r2SCAN predicts that the (20-1) surface of WP2 in C2/m (remark: on (20−1), next to P) has an Ea(H₂(g) dissociative adsorption, r2SCAN) of 0.61 eV, a r2SCAN saddle-point energy for H₂ dissociation of 0.61 eV and a r²SCAN co-adsorption energy of adjacent H₂ fragments of -0.32 eV.
r2SCAN gives the chalcopyrite CuTlS₂(102) surface in I-42d, No. 122 (remark: on (102), next to S and Tl) an Ea(H₂(g) dissociative adsorption, r2SCAN) of 0.59 eV, a r2SCAN saddle-point energy for H₂ dissociation of 0.59 eV and a r²SCAN co-adsorption energy of adjacent H₂ fragments of 0.00 eV.
the study of a molecule's splitting in DFT (r²SCAN, on a path from the gas that only a learned potential relaxed) predicts that the orthorhombic In₃Cu₇Pt₈(331) surface in Cmmm, No. 65 (remark: on (331)) has an Ea(H₂(g) dissociative adsorption, r2SCAN) of 0 eV.
r2SCAN predicts that the monoclinic Nb₃Si₅As(20-1) surface in C2, No. 5 (remark: on (20−1), with the saddle 0.15 eV below the gas) has an Ea(H₂(g) dissociative adsorption, r2SCAN) of 0 eV.
r2SCAN predicts that the trigonal Mg₂SrN₂(01-11) surface in P-3m1, No. 164 (remark: on (01−11), with the saddle 0.02 eV below the gas) has an Ea(H₂(g) dissociative adsorption, r2SCAN) of 0 eV.
r2SCAN gives the monoclinic AsTeSe(20-1) surface in C2/m, No. 12 (remark: on (20−1), next to Se and Te) an Ea(H₂(g) dissociative adsorption, r2SCAN) of 1.13 eV, a r²SCAN co-adsorption energy of adjacent H₂ fragments of 0.75 eV and a r2SCAN saddle-point energy for H₂ dissociation of 1.13 eV.
r2SCAN gives the tetragonal NiThBN(001) surface in P4/nmm, No. 129 (remark: on (001), next to N and Th) an Ea(H₂(g) dissociative adsorption, r2SCAN) of 0.59 eV, a r2SCAN saddle-point energy for H₂ dissociation of 0.59 eV and a r²SCAN co-adsorption energy of adjacent H₂ fragments of 0.52 eV.
r2SCAN gives the (011) surface of CoP in Pnma (remark: on (011), next to Co) an Ea(H₂(g) dissociative adsorption, r2SCAN) of 0.46 eV, a r2SCAN saddle-point energy for H₂ dissociation of 0.46 eV and a r²SCAN co-adsorption energy of adjacent H₂ fragments of 0.46 eV.
the study of a molecule's splitting in DFT (r²SCAN, on a path from the gas that only a learned potential relaxed) gives the cubic AlLa₃Br₃(100) surface in Pm-3m, No. 221 (remark: on the La2AlBr side of (100)) an Ea(H₂(g) dissociative adsorption, r2SCAN) of 0 eV.
r2SCAN predicts that the (114) surface of Mg8ZrHg7 in Pmm2 (remark: on the second side of (114), with the saddle 0.12 eV below the gas) has an Ea(H₂(g) dissociative adsorption, r2SCAN) of 0 eV.
r2SCAN predicts that the rhombohedral Bi₂Zr₃N₂(0001) surface in R-3m, No. 166 (remark: on (0001), nearest to Bi) has an Ea(H₂(g) dissociative adsorption, r2SCAN) of 3.06 eV and a r2SCAN saddle-point energy for H₂ dissociation of 3.06 eV.
r2SCAN predicts that the (102) surface of PbYO in P4/nmm (remark: on (102), next to O and Y) has an Ea(H₂(g) dissociative adsorption, r2SCAN) of 0.59 eV, a r2SCAN activation energy for dissociation of adsorbed H₂ of 0.70 eV, a r2SCAN saddle-point energy for H₂ dissociation of 0.59 eV and a r²SCAN co-adsorption energy of adjacent H₂ fragments of 0.59 eV.
r2SCAN predicts that the rhombohedral Hf₄C₃Bi₂(0001) surface in R-3m, No. 166 (remark: on (0001), next to Bi) has an Ea(H₂(g) dissociative adsorption, r2SCAN) of 3.28 eV, a r2SCAN saddle-point energy for H₂ dissociation of 3.28 eV and a r²SCAN co-adsorption energy of adjacent H₂ fragments of 3.28 eV.
r2SCAN predicts that the marcasite ruthenium diphosphide(101) surface (remark: on (101), nearest to P and Ru) has an Ea(H₂(g) dissociative adsorption, r2SCAN) of 0.52 eV, a r2SCAN activation energy for dissociation of adsorbed H₂ of 1.03 eV and a r2SCAN saddle-point energy for H₂ dissociation of 0.52 eV.
r2SCAN gives the cubic Ga₄CuCo₃(110) surface in Im-3m, No. 229 (remark: on the CoGa side of (110), nearest to Co) an Ea(H₂(g) dissociative adsorption, r2SCAN) of 0.05 eV.
r2SCAN gives the orthorhombic Th₂Ge₃Te(010) surface in Ama2, No. 40 (remark: on (010), next to Te and Th) an Ea(H₂(g) dissociative adsorption, r2SCAN) of 1.97 eV and a r2SCAN saddle-point energy for H₂ dissociation of 1.97 eV.